DFT results

RuCp2 adsorbate on the bare Ru(101̄0) surface, coverage 1.09 per nm², intact by r2SCAN+rVV10 (remark: this method missed its lab check; at best metastable, as a reacted form is lower in r2SCAN+rVV10) → adsorbate binding energy E_b (more negative = stronger binding) -1.56 eV
H2O adsorbed on Mo(321) precovered with 3.0 (CH3)3CN per nm², 1.67 nm² cell by r2SCAN+rVV10//rev-vdW-DF2 (remark: the same calculation in rev-vdW-DF2 missed its lab check on clean surfaces; the layer rearranges into a lower form than its reference; the search may have missed a lower arrangement of the layer) → adsorption energy ΔE_ads (exothermic negative) -0.89 eV
dicobalt hexacarbonyl tert-butylacetylene adsorbed on amorphous HfO2 with 6.7 F per nm², coverage 0.84 per nm², intact by rev-vdW-DF2//r2SCAN+rVV10 (remark: not checked against measurements; one small patch, and a learned potential made the glass; the surface is metastable, as it has a lower form) → adsorbate binding energy E_b (more negative = stronger binding) -1.10 eV
MeCp-precovered Rh(211) (1.7 ligands/nm²) with adsorbed HCOOH, 1.78 nm² cell by RPBE//rev-vdW-DF2 (remark: the same calculation in rev-vdW-DF2 missed its lab check on clean surfaces; the layer has a lower arrangement that the search missed) → adsorption energy ΔE_ads (exothermic negative) -0.28 eV